{"formula": "clean Si(100)-p(2×2) with buckled dimers", "case": "one impact of a neutral 25 eV Ar atom, impact at θi = 75°, aimed 0.90 Å off the topmost Si and 1.96 Å off Si lying 0.7 Å below the top, slab held at 0 K, depths counted downward from the highest host atom, negative above it", "xc": "r2SCAN molecular dynamics", "remark": "one trajectory, not a mean", "projectile depth position (t = 36.9 fs) [Å]": -2.29, "projectile depth position (t = 42.9 fs) [Å]": -2.17, "projectile depth position (t = 66.8 fs) [Å]": -1.72, "projectile depth position (t = 86.7 fs) [Å]": -1.55, "projectile depth position (t = 92.1 fs) [Å]": -1.61, "projectile depth position (t = 125.5 fs) [Å]": -2.41}
{"formula": "NH2- and NH-containing a-Si3N4 in a rearranged atomic configuration", "case": "one impact of a neutral 25 eV He atom, incidence ⊥ surface, N 1.12 Å off the incident axis at depth 4.2 Å, Si 0.41 Å off it at depth 5.2 Å, slab T = 0 K, depth from the top host atom (+ below, − above)", "xc": "r2SCAN molecular dynamics", "remark": "the pseudopotentials make the closest collision's repulsion too low; one trajectory, not a mean; a learned potential made the glass", "projectile depth position (t = 0.4 fs) [Å]": -0.85, "projectile depth position (t = 2.2 fs) [Å]": -0.20, "projectile depth position (t = 4.1 fs) [Å]": 0.45, "projectile depth position (t = 6 fs) [Å]": 1.10, "projectile depth position (t = 7.9 fs) [Å]": 1.75, "projectile depth position (t = 9.8 fs) [Å]": 2.40}
{"formula": "(100)-oriented Ge slab with a 2×1 reconstruction and every dimer atom singly terminated by Cl", "case": "one impact of a neutral 25 eV Ar atom, normal incidence at 0 K, aimed 0.1 Å off the highest Ge, the path missing an Cl 2.0 Å above the top by 0.70 Å and a top-level Ge by 0.10 Å, z measured downward from the host's highest atom, negative above it", "xc": "r2SCAN molecular dynamics", "remark": "one trajectory, not a mean", "projectile depth position (t = 41.6 fs) [Å]": -2.70, "projectile depth position (t = 57 fs) [Å]": -2.42, "projectile depth position (t = 92.3 fs) [Å]": -2.29, "projectile depth position (t = 128.6 fs) [Å]": -2.47, "projectile depth position (t = 209.6 fs) [Å]": -3.20, "projectile depth position (t = 251.6 fs) [Å]": -3.71}
{"formula": "clean W(110)", "case": "one impact of a neutral 75 eV Ar atom, projectile launched perpendicular to the surface, aimed to miss top-layer tungsten by 0.87 Å and tungsten 2.1 Å deep by 0.84 Å, 0 K substrate, depths taken from the highest host atom, negative above it", "xc": "r2SCAN molecular dynamics", "remark": "one trajectory, not a mean", "projectile depth position (t = 0.7 fs) [Å]": -4.17, "projectile depth position (t = 4.1 fs) [Å]": -3.52, "projectile depth position (t = 7.5 fs) [Å]": -2.87, "projectile depth position (t = 10.9 fs) [Å]": -2.22, "projectile depth position (t = 14.4 fs) [Å]": -1.57, "projectile depth position (t = 18.4 fs) [Å]": -0.95}
{"formula": "fluorinated m-HfO2(-111) (18.3 F/nm²)", "case": "one impact of a neutral 25 eV Kr atom, normal incidence, impact parameters 1.14 Å to F (1.0 Å above the surface) and 1.30 Å to Hf (0.5 Å below), slab at 0 K, depth measured from the topmost host atom, positive inward", "xc": "r2SCAN molecular dynamics", "remark": "one trajectory, not a mean", "projectile depth position (t = 55.2 fs) [Å]": -0.80, "projectile depth position (t = 74.2 fs) [Å]": -0.53, "projectile depth position (t = 134.2 fs) [Å]": -1.22, "projectile depth position (t = 181.8 fs) [Å]": -2.34, "projectile depth position (t = 205.8 fs) [Å]": -2.94, "projectile depth position (t = 253.8 fs) [Å]": -4.18}
{"formula": "clean TiN(100) surface", "case": "one impact of a neutral 25 eV F atom, normal incidence, aimed 0.1 Å from the highest Ti atom, along a line passing 0.10 Å from Ti 0.2 Å below the top and 0.10 Å from N 2.2 Å below the top, slab at 0 K, depths measured down from the host's highest atom, negative above it", "xc": "r2SCAN molecular dynamics", "remark": "one trajectory, not a mean", "projectile depth position (t = 0.5 fs) [Å]": -2.91, "projectile depth position (t = 4.2 fs) [Å]": -2.28, "projectile depth position (t = 7.9 fs) [Å]": -1.65, "projectile depth position (t = 12.5 fs) [Å]": -0.95, "projectile depth position (t = 13.3 fs) [Å]": -0.90, "projectile depth position (t = 21.5 fs) [Å]": -1.47}
{"formula": "monolayer of MoS2", "case": "one impact of a neutral 5 eV F atom, incident along the normal, aimed at a point 0.1 Å from the highest Mo atom, on a line that passes 1.77 Å from S at the top and 1.80 Å from S at the top, slab at 0 K, depths below the host's highest atom, negative above it", "xc": "r2SCAN molecular dynamics", "remark": "one trajectory, not a mean", "projectile depth position (t = 106.8 fs) [Å]": -0.95, "projectile depth position (t = 251.5 fs) [Å]": -1.77, "projectile depth position (t = 390.4 fs) [Å]": -2.28, "projectile depth position (t = 517.7 fs) [Å]": -1.71, "projectile depth position (t = 661.4 fs) [Å]": -1.65}
{"formula": "(111) face of copper, initially clean, with 9.1 Cl per nm² added", "case": "one impact of a neutral 35 eV Ar atom, incident along the normal, aimed at a point 0.1 Å from the middle of the widest gap between the top atoms, on a line that passes 0.09 Å from Cu 0.5 Å below the top and 1.39 Å from Cu 2.5 Å below the top, slab at 0 K, depth below the host's uppermost atom (above it counts as negative)", "xc": "r2SCAN molecular dynamics", "remark": "one trajectory, not a mean", "projectile depth position (t = 38.1 fs) [Å]": -1.01, "projectile depth position (t = 54.5 fs) [Å]": -1.68, "projectile depth position (t = 69.4 fs) [Å]": -2.32, "projectile depth position (t = 84.1 fs) [Å]": -2.97, "projectile depth position (t = 98.6 fs) [Å]": -3.62, "projectile depth position (t = 113.1 fs) [Å]": -4.27}